Simulation summary

According to r²SCAN, La3Ni6Zn5 (Immm) has a net magnetization of 0.00 Bohr magnetons per atom. At the r²SCAN level, Gd2Cr3O12 (Fddd) (remark: the magnetic order is undecided) shows a net magnetization of 0.00 Bohr magnetons per atom. At the r²SCAN level, ScMoGe (Pnma) shows a net magnetization of 0.00 Bohr magnetons per atom. At the r²SCAN+U level, CsKMnAs2O6 (P21) shows a net magnetization of 0.00 Bohr magnetons per atom. At the r²SCAN+D4 level, Sb2TeSe2 (Pnma) shows a net magnetization of 0.00 Bohr magnetons per atom. According to r²SCAN, Ti2V4O13 (C2/m) (remark: the magnetic order is undecided) has a net magnetization of 0.11 Bohr magnetons per atom. At the r²SCAN+rVV10 level, Ge11Sb (P-4m2) shows a net magnetization of 0.00 Bohr magnetons per atom. At the r²SCAN+rVV10 level, LiPdIn2 (Fm-3m) shows a net magnetization of 0.00 Bohr magnetons per atom. According to r²SCAN, Ca5Si4B30 (Amm2) has a net magnetization of 0.00 Bohr magnetons per atom. At the r²SCAN level, Zn8Ga4TaSb3N16 (P1) shows a net magnetization of 0.00 Bohr magnetons per atom. According to r²SCAN+U, LuWO5 (C2/c) (remark: the magnetic order is undecided) has a net magnetization of 0.14 Bohr magnetons per atom. According to HSE06, Cd2SiO3F2 (Cmc21) has a net magnetization of 0.00 Bohr magnetons per atom. At the HSE06 level, RaHf3V8O24 (P-1) (remark: the magnetic order is undecided) shows a net magnetization of 0.17 Bohr magnetons per atom. At the r²SCAN level, CsSc4Se4S2 (P2/m) shows a net magnetization of 0.00 Bohr magnetons per atom. According to r²SCAN+rVV10, CsPa3O2N4 (P-3m1) has a net magnetization of 0.00 Bohr magnetons per atom. According to r²SCAN, InNb3O8 (Cmcm) has a net magnetization of 0.00 Bohr magnetons per atom. According to r²SCANh, Mg15BeS16 (I-43m) has a net magnetization of 0.00 Bohr magnetons per atom. According to r²SCAN, Be2GaSi2N5 (Cc) has a net magnetization of 0.00 Bohr magnetons per atom. According to r²SCAN, Cu2B2O3I2 (C2) has a net magnetization of 0.00 Bohr magnetons per atom. According to r²SCAN, Mg35Se (Cm) has a net magnetization of 0.00 Bohr magnetons per atom. At the r²SCAN level, Au2Ta21C7S28 (R3) shows a net magnetization of 0.00 Bohr magnetons per atom. At the r²SCAN+rVV10 level, Ba9Zn8C48 (P-6m2) shows a net magnetization of 0.00 Bohr magnetons per atom. According to r²SCAN, RbBa7Sc4Nb4O24 (P-4m2) (remark: the magnetic order is undecided) has a net magnetization of 0.02 Bohr magnetons per atom. At the r²SCAN level, LuTa5C6 (C2/m) shows a net magnetization of 0.00 Bohr magnetons per atom. According to r²SCAN, MgPtAl2O6 (R3) has a net magnetization of 0.00 Bohr magnetons per atom. According to r²SCAN+rVV10, Sr8Ni11Rh (P-3m1) (remark: the magnetic order is undecided) has a net magnetization of 0.12 Bohr magnetons per atom. At the r²SCAN level, HfPt5Bi2 (I4/mmm) shows a net magnetization of 0.00 Bohr magnetons per atom. At the r²SCAN level, KNa2PO4 (I-42m) shows a net magnetization of 0.00 Bohr magnetons per atom. According to r²SCAN+rVV10, WN2 (Fd-3m) has a net magnetization of 0.00 Bohr magnetons per atom. According to r²SCAN, NaY6Zr2N9 (R3m) has a net magnetization of 0.00 Bohr magnetons per atom. According to r²SCAN, CoRhGa2 (Fm-3m) has a net magnetization of 0.00 Bohr magnetons per atom. At the r²SCAN+rVV10 level, HfRe2N6 (Pbcn) shows a net magnetization of 0.00 Bohr magnetons per atom.